compound, space group, case, method, remark, result
diamond cubic Si, -, "Au_i, charge 0, spin 1/2, about Td symmetry, nucleus: Si with 4 Si at 2.34 to 2.44 Å and 1 Au at 2.49 Å, 2.49 Å from the atom with the most spin, mean of 4 alike", r²SCAN on HSE06 geometries, this charge is never the stable one; probably depends on the cell's size; the isotropic part lacks core polarization, ²⁹Si Fermi contact term -48.3 MHz; silicon-29 dipolar hyperfine coupling constant (A∥ − A_iso)/2 0.93 MHz
"Al/Nb co-substituted HfO2 (monoclinic, P21/c) with cation fractions of 6.25% and 6.25%, respectively", -, "clamped to the polar phase's (001) plane at +2% biaxial strain, in its own lowest orientation, one quasi-random Hf28Al2Nb2O64 cell", r²SCAN, not checked against measurements, "smallest of the three pseudocubic lattice parameters 5.086 Å; median of the three pseudocubic lattice parameters 5.091 Å; max(a_pc, b_pc, c_pc) 5.362 Å"
the gas-phase dissociative ionization e⁻ + Si(CF3)4 → Si(CF3)3⁺ (rearranged) + CF3 + 2 e⁻, -, -, r²SCAN-D4//ωB97X-D3(BJ), not checked against measurements, "E_th (thermochemical, 0 K) 9.79 eV"
glassy InGaZnO4, -, "Ga atom (bonded to 4 O; 3.70 Å from the defect) at interstitial H (charge -1; as H on metal; nearest metals Zn at 1.7 Å, Zn at 1.7 Å, Ga at 2.8 Å, Zn at 3.4 Å and Ga at 3.5 Å)", LAK on r²SCAN geometries, such values missed their lab check; a learned potential made the glass; usually not the lowest form at this charge; includes a lasting rearrangement of the glass, gallium-71 quadrupolar coupling C_Q 19.6 MHz
the gas-phase dissociation ZnMe⁻ → Zn + CH3⁻, -, -, ωB97M-V//ωB97X-D3(BJ), not checked against measurements, reaction energy for dissociation at 0 K 1.40 eV
"hydroxylated α-Al2O3(0001), with 15.3 bridging OH per nm²", -, "band of the bend of OH bonded to two Al (the higher in wavenumber of 2 such; 4 modes per cell) at the reacting site before the step O-H* + Hf(OMe)4 → O-Hf(OMe)3* + MeOH, 1.4 nm² cell", GGA-PBEsol, such values missed their lab check in r2SCAN+rVV10, intensity-weighted average harmonic wavenumber 920 cm⁻¹
the gas-phase ion-pair formation e⁻ + Ti(MeCp)Br3 → TiBr3⁻ + MeCp⁺ + e⁻, -, -, B2GP-PLYP-D3(BJ)//ωB97X-D3(BJ), not checked against measurements; a ground state's spin is unsure, "E_th (thermochemical, 0 K) 9.40 eV"
β-Si3N4(0001) covered with NH2 (6.0 nm⁻²) and NH (6.0 nm⁻²), -, "band of the N-H stretch of NH bonded to two Si (the lower in wavenumber of 2 such; one mode per cell) at the reacting site after the step N-H* + Hf(OMe)4 → N-Hf(OMe)3* + MeOH, 1.5 nm² cell", GGA-PBEsol, "not checked against measurements; the product may have lower forms; rough, from few k-points", "I_IR per cell (in-plane, x + y) 79 km/mol"
monoclinic HfO2, P21/c, "interstitial Hf, in its lowest form at each charge", HSE, the supercell may bias an open shell's anisotropy; not checked against measurements, "ΔE^f (q = +3, E_F = E_v, hydrostatic, ΔV/V_0 = -1.5%) 342 meV; ΔE^f (q = +3, E_F = E_v, hydrostatic, ΔV/V_0 = +1.5%) -396 meV; change in defect formation energy at -2% biaxial strain in the (001) plane for charge state +3, with the Fermi level at the VBM 301 meV; change in defect formation energy at +2% biaxial strain in the (001) plane for charge state +3, with the Fermi level at the VBM -491 meV; ΔE^f (q = +3, E_F = E_v, σ ∥ [100], ε = -1%) 28 meV; ΔE^f (q = +3, E_F = E_v, σ ∥ [100], ε = +1%) -40 meV"
Chevrel-phase Mo6S8Y, -, r2SCAN structure, r²SCAN + SOC + Boltzmann transport with a constant mean free path, not checked against measurements, "relative resistivity change in a transverse magnetic field (orbital effect, averaged over three axes, B times mean free path of 100 T nm) 1.0 %; relative resistivity change in a transverse magnetic field (orbital effect, averaged over three axes, B times mean free path of 1000 T nm) 28 %; longitudinal orbital MR (three-axis average, field × mean free path = 100 T nm) 0.41 %; longitudinal orbital MR (three-axis average, field × mean free path = 1000 T nm) 15 %"
B2CaRh3, No. 191, r2SCAN structure, r²SCAN, -, G/A (ballistic) across (0001) 0.401 ×10¹⁵ S/m²; G/A (ballistic) across (10-10) 0.279 ×10¹⁵ S/m²; G/A (ballistic) across (11-20) 0.291 ×10¹⁵ S/m²; G/A (ballistic) across (10-11) 0.374 ×10¹⁵ S/m²
c-BP, -, Sn_B, r²SCAN, -, "shortest Sn–P separation, defect charge +1 2.30 Å; Sn displacement from the ideal lattice site, charge state +1 0.05 Å"
pair of neutral Be and Pt atoms in vacuum, -, "lowest electronic state found, spin-unrestricted", scalar-relativistic r²SCAN, -, net unpaired electron count at an internuclear distance of 1.6 Å 0.00
anatase-type TiO2, -, "(001) film clamped to the lattice of CaRuO3, space group I41/amd", GGA-PBEsol, not checked against measurements, "lowest non-acoustic phonon frequency at the gamma point (24-atom cell, LO-TO splitting omitted) 63 cm⁻¹; highest long-wavelength optical phonon frequency (24-atom cell, no longitudinal-transverse splitting) 788 cm⁻¹"
AsIn, No. 216, "screw-oriented perfect dislocation, Burgers vector 1/2⟨110⟩, line along ⟨110⟩, core structure: glide set, reconstructed with a double period, dipole array with cores 21 Å apart", HSE06 on r²SCAN geometries, this method missed its lab check, "E_HOMO − E_VBM(bulk), with bulk E_g = 0.36 eV 0.09 eV; lowest unoccupied level relative to the bulk VBM (bulk band gap 0.36 eV) 0.36 eV"
aqueous-phase Si–Cl bond scission in Si(OH)3-Cl by water (aided by HF), -, "3 further explicit waters, etchant at 1 mol/L, direct path with no adduct", r²SCAN-D4/SMD//B3LYP-D4, this method missed its lab check, Δ‡G at 25 °C (greatest increase from the reactants or any preceding local minimum) 47.8 kJ/mol; log10 of the reaction rate per bond in 1/s from the Eyring equation at 25 °C with 1 M etchant 4.4
an isolated pair of neutral Si and Ta atoms, -, lowest electronic state found, scalar-relativistic r²SCAN, -, HOMO eigenvalue at an interatomic distance of 1.2 Å -4.20 eV; HOMO eigenvalue at an interatomic distance of 1.3 Å -3.80 eV; HOMO eigenvalue at an interatomic distance of 1.4 Å -3.90 eV; HOMO eigenvalue at an interatomic distance of 1.5 Å -4.34 eV; HOMO eigenvalue at an interatomic distance of 1.6 Å -4.38 eV; HOMO eigenvalue at an interatomic distance of 1.8 Å -4.28 eV
bare C54-TiSi2(001), -, "surface Ti atom (bonded to H and 8 Si; level with the adsorbate-free surface's top heavy atom) beside reacted SiHMe3 (split into C3H9Si (on Si and Ti) and H (on Si and Ti)), coverage 0.64 per nm²", r²SCAN ΔSCF on r²SCAN+rVV10 geometries, "its lab check passed, but had no case like this; the thin slab distorts; the surface is metastable, as it has a lower form; other products may be lower", "XPS chemical shift of Ti 2p3/2 from the substrate component 0.48 eV; Ti 2p3/2 XPS shift due to initial-state effects, measured from the substrate's own peak 0.81 eV; final-state term of ΔE_B(Ti 2p3/2) relative to the substrate peak -0.33 eV"
gas-phase EI fragmentation pathway WOI + e⁻ → WI + O⁺ + 2e⁻, -, -, ωB97M-V//ωB97X-D3(BJ), not checked against measurements, "E_th (thermochemical, 0 K) 21.17 eV"
"Ge(100)-(2×1), with one OH and one H on each dimer, and every OH on the same side of the row", -, "band of the bend of OH bonded to Ge (the higher in wavenumber of 2 such; one mode per cell) at the reacting site after the step O-H* + HfCl4 → O-HfCl3* + HCl, 1.3 nm² cell", rev-vdW-DF2, not checked against measurements; the product may have lower forms, out-of-plane IR intensity per cell 5.9 km/mol
oxygen vacancy near the interface of a HfO2/SiO2 bilayer on (001)-oriented Si0.75Ge0.25 strained to the lattice parameter of Si, -, "0.1 Å into the amorphous SiO2 from interface 1, the upper (001) face of Si0.75Ge0.25 against SiO2, at a site bonded to 2 Si", HSE, one site in one model; shallow levels aren't counted, stable charge state across the Si0.75Ge0.25 band gap 0.00 e
H-terminated Si0.5Ge0.5(100)-(2×1) (one H per dimer atom) after addition of 0.8 HF per nm², -, "recoil ejection of F from the surface, kick along the outward normal to the F atom, which has 1 F-Si bond to the surface and lies 0.76 Å below the highest atom, 1.22 nm² cell at 0 K, one trajectory after a recoil of 8.212 eV", r²SCAN molecular dynamics, -, force on F at 6 fs (positive back toward the surface) 2.77 eV/Å; force on F at 12.54 fs (positive back toward the surface) 3.24 eV/Å; force on F at 18.66 fs (positive back toward the surface) 2.97 eV/Å; force on F at 27.06 fs (positive back toward the surface) 2.45 eV/Å; force on F at 37.56 fs (positive back toward the surface) 1.63 eV/Å; force on F at 49.56 fs (positive back toward the surface) 0.75 eV/Å
vacant O site near the amorphous HfO2/monolayer WSe2 interface, -, "6.3 Å into the amorphous HfO2 from interface 2, at a site bonded to 3 Hf", HSE06+D3(BJ), one site in one model; the defect moves or rebonds away from this site, "net spin magnetic moment in charge state +2 0.00 μB; d_min(Hf–Hf) across the vacancy, q = +2 3.42 Å"
amorphous In-Ga-Zn oxide (In:Ga:Zn = 5:1:3), -, "O atom (neighbours Zn at 2.06 Å (which has 5 O), In at 2.09 Å (5 O), In at 2.12 Å (6 O), In at 2.46 Å (5 O)), defect-free, quenched sample 3, 1 eV broadening, energy scale calibrated to ZnO's measured peak", r²SCAN with half a core hole, not checked against measurements; a learned potential made the glass, maximum cross-section σ_max of the 1st of 2 O K-edge absorption peaks 1.02 Mb; cross section at the 2nd of 2 maxima in the O K-edge NEXAFS 0.91 Mb